According to DFT-r2SCAN, LiCu2 (P-3m1) has a softest optical mode frequency at q = 0 (negative if unstable) of 85.42 cm⁻¹.
At the DFT-r2SCAN level, LaIrSi3 (I4mm) (biaxially strained by -1.5% in the (110) plane) shows a softest optical mode frequency at q = 0 (negative if unstable) of 113.7 cm⁻¹.
At the CHGNet 0.3.0+D3(BJ) (machine-learned potential) level, 2H-WSe2 (P63/mmc) shows a softest optical mode frequency at q = 0 (negative if unstable) of 18.62 cm⁻¹.
According to DFT-PBEsol, Al3GaO6 (R3) (at 8 gigapascals) has a softest optical mode frequency at q = 0 (negative if unstable) of 224.6 cm⁻¹, a relative permittivity εr (electronic contribution, averaged over directions) of 3.469, a direction-averaged n(0) of 1.863 and a refractive index difference ne − no of -0.018.
According to PET-MAD-S 1.6 (machine-learned potential), CsKAgTlCl6 (P4/nmm) has a softest optical mode frequency at q = 0 (negative if unstable) of -39.91 cm⁻¹.
According to PET-OMat-S (machine-learned potential), Ba2PbP2 (Cmc21) has a softest optical mode frequency at q = 0 (negative if unstable) of 37.54 cm⁻¹.
At the Vashishta (force field) level, wurtzite InP (P63mc) (biaxially strained by +1% in the (0001) plane) shows a softest optical mode frequency at q = 0 (negative if unstable) of 79.83 cm⁻¹.
At the DFT-PBE level, cubic perovskite RbCdF3 shows a softest optical mode frequency at q = 0 (negative if unstable) of 55.06 cm⁻¹, a relative permittivity εr (electronic contribution, averaged over directions) of 2.403, a direction-averaged n(0) of 1.550 and a refractive index difference ne − no of 0.000.